Calculated properties

compound  case  method  remark  result
w-Ga0.75Sc0.25N with mutually compensating cation and nitrogen vacancies (2.08% and 2.08% of the respective sublattices)  cell and ions relaxed to zero stress, single Ga35Sc12N47 SQS cell  HSE06  -  a lattice parameter 3.279 Å; unit-cell dimension along the c axis 5.218 Å
supported Ni_4 cluster on bare TiN(111), Ti-terminated  energetically best arrangement flat on the substrate  PBEsol  the slab's magnetism may be an artefact  shortest Ni-Ni internuclear distance in the cluster 2.47 Å; min. distance to a surface titanium atom 2.31 Å; q_B(cluster) -2.73 e; μ_spin(cluster), Hirshfeld 0.1 μ_B; E_adh, frozen free-cluster reference (positive = bound) 13.76 eV
InGaZnO4 (amorphous, quench rate = 270 K/ps)  O atom (bonded to 1 In and 3 Zn; 3.31 Å from the defect) at an O vacancy holding two H (charge +2; as one H on metal and a hydroxyl; the missing O was bonded to 1 In, 1 Ga and 2 Zn; nearest metals Ga at 1.8 Å, In at 2.1 Å, Zn at 2.4 Å, Zn at 2.5 Å and In at 3.5 Å)  r2SCAN  not checked against measurements; a learned potential made the glass; without the cell's charged background, about 0.2 eV higher per unit of positive charge; with the core hole its sign may differ  initial-state O 1s core-level binding energy shift relative to the O average in the defect-free film -0.17 eV; change in the atom's initial-state O 1s binding energy on introducing the defect 0.03 eV
WSe2 (bottom)/MoSSe (top) bilayer with stacking sequence AbA BcB and S-Mo-Se planes in ascending order  anion positions in capital letters, lowest plane first, strained to remove the lattice mismatch  rev-vdW-DF2 in Quantum ESPRESSO on VASP's geometries  not checked against measurements; a Janus layer's step is sensitive to this code's pseudopotentials  change in electrostatic potential from the bottom vacuum to the top vacuum 462.6 mV